CaAl4 in I4/mmm, (112) surface | PBE | surface energy γ: 0.68 J/m2
Ba2ThC6 in C2/c, (100) surface | r2SCAN+rVV10 | surface energy γ: 0.62 J/m2
rock-salt LaSb in Fm-3m, (100) surface | PBE | surface energy γ: 0.48 J/m2
Mo$_3$O$_2$S$_7$(100) in Amm2, no. 38 | r2SCAN+D4 | surface energy γ: 0.09 J/m2
YAlF$_6$(10$\bar{1}$4) in R$\bar{3}$, no. 148 | r2SCAN+rVV10 | surface energy γ: 1.11 J/m2
BiCuTe2 in P3m1, (10-12) surface | r2SCAN+rVV10 | surface energy γ: 0.38 J/m2
NiO2 in Pnnm, (010) surface, no spin | r2SCAN | surface energy γ: 1.25 J/m2
Co(CN)$_3$(100) in Fm$\bar{3}$m, no. 225, spin polarization neglected | r2SCAN+rVV10 | surface energy γ: 0.80 J/m2
Ba$_2$PtGe$_3$(0001) in P6/mmm, no. 191 | r2SCAN | surface energy γ: 0.94 J/m2
NiPt$_2$Zn(111) in P4/mmm, no. 123 | PBE | surface energy γ: 1.42 J/m2
AcSi$_2$P$_2$N$_7$(100) in Pmn2$_1$, no. 31 | r2SCAN | surface energy γ: 1.94 J/m2
Zr$_2$MoTc(100) in Fm$\bar{3}$m, no. 225 | r2SCAN+rVV10 | surface energy γ: 2.57 J/m2
Heusler Pd$_2$ZrAl(331) | r2SCAN | surface energy γ: 1.67 J/m2
Pd$_2$Pt$_3$Ga(001) in Cm, no. 8 | r2SCAN | surface energy γ: 1.35 J/m2
BaAuGe3 in I4mm, (110) surface | r2SCAN+rVV10 | surface energy γ: 0.90 J/m2
RuIr(011) in Pmma, no. 51 | r2SCAN | surface energy γ: 3.04 J/m2